DFT results

1. GaN(0001), with three Cl for every four top Ga atoms, etch step *GaCl + HCl(g) → *GaCl-Cl + H (on 1 N), where Cl is shared with Ga and Ga (HCl splitting its H-Cl bond), at a site where one Ga atom starts bonded to N at 1.94, N at 1.95, N at 1.97, Cl at 2.17 Å, 1.05 nm² cell: HSE06-D3(BJ)//r2SCAN+rVV10 (remark: not checked against measurements; the polar slab has an unscreened field) adsorption energy before reaction (negative if bound) -0.22 eV, E(product) − E(separated reactants) 0.77 eV
2. hydroxylated (0001) surface of α-quartz SiO2 with 9.7 geminal silanol groups nm⁻², etch step (*O)2SiF2 + HF(g) → (*O)SiF3 + *OH (HF breaking the Si-O back bond, with a neighbouring group of the surface as the proton's relay), 1.44 nm² supercell: rev-vdW-DF2//r2SCAN+rVV10 (remark: not checked against measurements) adsorption energy before reaction (negative if bound) -0.62 eV
3. Cl-Si(100) surface (2×1, 1 Cl on each dimer atom), etch step Cl2(g) → Cl (held as an anion, near the surface but with no covalent bond to it) + Cl (on the site's neighbour Si and the site's own Si), with the surface's Si-Si (the named bond) parted (the first reaction of Cl2 near the Si-Si back bond of (*Ge)(*Si)SiCl2; once the site has reacted with 1 Cl2; Ge in place of one of the site's Si neighbours), cell area 1.18 nm²: HSE06-D3(BJ)//r2SCAN+rVV10 with a ωB97M-V cluster correction (remark: not checked against measurements; includes the strain of a crowded layer) reactant adsorption energy (negative if bound) -0.20 eV, E(product) − E(separated reactants) 0.62 eV
4. OH/H-terminated Ge(100)-(2×1) (one of each per dimer, all OH on one side of the row), etch step (*Ge)2(*GeH)Ge(OH) + HCl(g) → (*Ge)2(*GeH)GeCl + H2O(g) (HCl replacing OH), at the Ge initially bonded to O at 1.80 Å and to Ge at 2.44, 2.45 and 2.52 Å, breaking its 1.80 Å bond, 1.28 nm² cell: HSE06-D3(BJ)//r2SCAN+rVV10 (remark: not checked against measurements; a proton is already shared or passed in the adsorbed state) reactant adsorption energy (negative if bound) -0.74 eV